Simulation summary

At the r²SCAN level, monoclinic Y4MnIn (space group C2/m) shows a magnetic moment per atom of 0.00 Bohr magnetons per atom.

According to r²SCAN, CaIn(PO4)2 (space group C2/m) has a magnetic moment per atom of 0.08 Bohr magnetons per atom.

According to r²SCAN, cubic V6AuGa (space group Pm-3) has a magnetic moment per atom of 0.00 Bohr magnetons per atom.

According to r²SCAN, tetragonal NbMn2Pt9 (space group P4/mmm) has a magnetic moment per atom of 0.82 Bohr magnetons per atom.

At the r2SCAN+U+rVV10 level, Tl2CoI4 (space group P21/m) shows a magnetic moment per atom of 0.00 Bohr magnetons per atom.

At the r²SCAN level, Th6Mn23-type Lu6Fe23 (space group Fm-3m) shows a magnetic moment per atom of 1.87 Bohr magnetons per atom.

At the r2SCAN+rVV10 level, monoclinic K2UPu2Se6 (space group C2/m) shows a magnetic moment per atom of 1.09 Bohr magnetons per atom.

According to r2SCAN+U, trigonal SrCuAtO6 (space group P312) has a magnetic moment per atom of 0.00 Bohr magnetons per atom.

According to r²SCAN, Zr3Fe2Ga4 (space group C2/m) has a magnetic moment per atom of 0.00 Bohr magnetons per atom.

At the r²SCAN level, ScTaCo4 (space group F-43m) shows a magnetic moment per atom of 0.71 Bohr magnetons per atom.

According to r²SCAN, tetragonal Fe4Rh15Ir (space group P4/mmm) has a magnetic moment per atom of 0.00 Bohr magnetons per atom.

At the r2SCAN+U level, triclinic Co2Mn3Cr(PO4)6 (space group P1) shows a magnetic moment per atom of 0.19 Bohr magnetons per atom.

At the r2SCAN+rVV10 level, UHfTe4 (space group P2/m) shows a magnetic moment per atom of 0.00 Bohr magnetons per atom.

According to r2SCAN+rVV10, monoclinic K2Cu2PuTe4 (space group C2/m) has a magnetic moment per atom of 0.00 Bohr magnetons per atom.

According to r²SCAN, monoclinic CsTlRu2O8 (space group C2/m) has a magnetic moment per atom of 0.00 Bohr magnetons per atom.

According to r2SCAN+rVV10, triclinic CsPuHBr6 (space group P1) has a magnetic moment per atom of 0.00 Bohr magnetons per atom.